DFT results

unsupported 6-cation-layer (001) slab cleaved from ferroelectric o-ZrO2 (Pca21), slab at +3% equibiaxial strain, polar axis along [001], coverage of 1 OH⁻ (positive face) and 1 H⁺ (negative face) per 28 Å² / r2SCAN on r2SCAN+rVV10 geometries (remark: not checked against measurements; includes the effect of the field from its faces' net charge) / excess energy per surface area (mean of both faces, relative to the equally strained crystal and free H2O at 0 K): 1.203 J/m² / energy relative to the bulk monoclinic (P21/c) phase without strain and free H2O at 0 K: 467.1 meV per cation
unsupported 6-cation-layer (001) slab cleaved from ferroelectric o-HfO2 (Pca21), polar axis c, with 1 × (3 O replaced by 2 N) on each face per 26 Å² cell, faces named by its polarization as cut / r2SCAN+rVV10 (remark: not checked against measurements; the film left that phase as it relaxed, and what it became depends on the search) / surface excess energy per unit area, averaged over the top and bottom surfaces and referenced to the crystal and free NH3 and H2O at 0 K: 5.455 J/m2 / ΔE vs. bulk m-phase (P21/c) and free NH3 and H2O at 0 K: 1531.5 meV per cation / vacuum level (VL) offset of the +P face with respect to the −P face: 1.38 eV
a free-standing (101) film of 8 cation layers cut from polar orthorhombic (Pca21) Hf0.5Zr0.5O2, polar axis c, Hf and Zr in alternate planes, 1×2 cell, with 3 × (OH⁻ added on the positive face and H⁺ added on the negative face) per 74 Å² cell / r2SCAN+rVV10 (remark: not checked against measurements; includes the effect of the field from its faces' net charge) / surface excess energy per unit area relative to the parent crystal and gaseous H2O at 0 K, averaged over both sides: 1.330 J/m2 / energy above the monoclinic bulk (space group P21/c), with H2O referenced to the free molecule at 0 K: 420.7 meV per cation / adsorption energy ΔE_ads of H2O on the bare slab, normalized per pair of surface charges added (negative if stabilizing): -2.685 eV